germanium at the coincidence-lattice interface of molybdenum (110) with the nitrogen-terminated (111) face of TiN (substituting on the most open Mo site, one solute atom per 0.98 nm², matched at 14:13 surface cells, rotated by 0.8°, TiN strained by 0.2% and -2.7%) was studied in r²SCAN (remark: not checked against measurements; an idealized interface, with no sites tried inside the TiN), where its segregation energy relative to a substitutional site in bulk Mo (negative = favorable segregation) equals -0.25 eV. Ar at the Σ3 (112)[1-10] symmetric tilt grain boundary in bcc Mo (substituting for Mo 1.4 Å from the boundary plane, one solute atom per 0.73 nm²) was studied in r²SCAN (remark: this method missed its lab check), where its segregation energy relative to a substitutional site in bulk Mo (negative = favorable segregation) equals -0.75 eV.